First-principles data

Task: estimate the DFT-r2SCAN result for an isolated [110] wire in vacuum, 0.87 nm in diameter, of cubic CoSi₂ (cobalt silicide) in Fm3̄m, no. 225 (18 atoms per repeat, as Co6Si12, 300 K, current along the wire) (remark: not checked against measurements).
Answer: ballistic conductance 5.05 G₀, ballistic conductance per cross-sectional area 0.653 ×10¹⁵ S/m², ratio to the bulk's ballistic conductance per area 0.818 and ratio to the bulk's conductivity (at the same constant relaxation time) 0.520

Task: estimate the RPBE on rescaled r²SCAN geometries result for a free-standing 0.44 nm diameter [001] nanowire of MoSi2 in I4/mmm (9 atoms per repeat, as Mo3Si6, 300 K, current along the wire) (remark: not checked against measurements; partly reconstructed from the ideal cut).
Answer: ballistic conductance (Fermi level shifted by -0.2 eV) 2.38 G₀, ballistic conductance (Fermi level shifted by -0.1 eV) 1.92 G₀, ballistic conductance (Fermi level shifted by +0.1 eV) 1.54 G₀ and ballistic conductance (Fermi level shifted by +0.2 eV) 1.51 G₀

Q: What does DFT-r2SCAN give for an isolated [100] wire in vacuum, 0.79 nm in diameter, of cubic NiAl intermetallic in Pm3̄m, no. 221 (12 atoms per repeat, as Al6Ni6, 300 K, current along the wire) (remark: not checked against measurements; magnetic here, unlike the bulk, perhaps spuriously; functionals differ widely on its moments; its moments gain little, and may vanish with more k-points)?
A: The ballistic conductance is 6.45 G₀, the ballistic conductance per cross-sectional area is 1.02 ×10¹⁵ S/m², the ratio to the bulk's ballistic conductance per area is 1.03, the ratio to the bulk's conductivity (at the same constant relaxation time) is 0.666 and the share of the ballistic conductance in the majority spin channel is 62 %.

Task: estimate the PBEsol on rescaled r²SCAN geometries result for a free-standing 1.2 nm diameter [100] nanowire of PtAl in P213 (38 atoms per repeat, as Al19Pt19, 300 K, current along the wire) (remark: not checked against measurements).
Answer: ballistic conductance (Fermi level shifted by -0.2 eV) 3.24 G₀, ballistic conductance (Fermi level shifted by -0.1 eV) 2.72 G₀, ballistic conductance (Fermi level shifted by +0.1 eV) 3.73 G₀ and ballistic conductance (Fermi level shifted by +0.2 eV) 3.86 G₀

Q: What does PBEsol on rescaled r²SCAN geometries give for a free-standing 0.96 nm diameter [0001] nanowire of Pd2Si in P-62m (18 atoms per repeat, as Pd12Si6, 300 K, current along the wire) (remark: not checked against measurements)?
A: The ballistic conductance (Fermi level shifted by -0.2 eV) is 5.62 G₀, the ballistic conductance (Fermi level shifted by -0.1 eV) is 6.56 G₀, the ballistic conductance (Fermi level shifted by +0.1 eV) is 5.25 G₀ and the ballistic conductance (Fermi level shifted by +0.2 eV) is 5.14 G₀.

Task: estimate the RPBE on rescaled r²SCAN geometries result for an isolated [111] wire in vacuum, 0.57 nm in diameter, of cubic Ir in Fm3̄m, no. 225 (12 atoms per repeat, 300 K, current along the wire) (remark: not checked against measurements; functionals differ widely on its moments; very sensitive to the Fermi level).
Answer: ballistic conductance 1.90 G₀, ballistic conductance per cross-sectional area 0.563 ×10¹⁵ S/m², ratio to the bulk's ballistic conductance per area 0.300, ratio to the bulk's conductivity (at the same constant relaxation time) 0.0677 and share of the ballistic conductance in the majority spin channel 41 %

Task: estimate the PBEsol + non-self-consistent spin-orbit coupling on rescaled r²SCAN geometries result for an isolated [100] wire in vacuum, 0.6 nm in diameter, of tetragonal TaP (tantalum phosphide) in I4₁md, no. 109 (6 atoms per repeat, as Ta3P3, 300 K, current along the wire) (remark: not checked against measurements).
Answer: ballistic conductance (Fermi level shifted by -0.2 eV) 4.98 G₀, ballistic conductance (Fermi level shifted by -0.1 eV) 4.64 G₀, ballistic conductance (Fermi level shifted by +0.1 eV) 4.72 G₀ and ballistic conductance (Fermi level shifted by +0.2 eV) 4.07 G₀

Task: estimate the PBEsol on rescaled r²SCAN geometries result for an isolated [111] wire in vacuum, 0.99 nm in diameter, of cubic Au in Fm3̄m, no. 225 (31 atoms per repeat, 300 K, current along the wire) (remark: not checked against measurements).
Answer: ballistic conductance (Fermi level shifted by -0.2 eV) 3.52 G₀, ballistic conductance (Fermi level shifted by -0.1 eV) 6.96 G₀, ballistic conductance (Fermi level shifted by +0.1 eV) 6.74 G₀ and ballistic conductance (Fermi level shifted by +0.2 eV) 6.01 G₀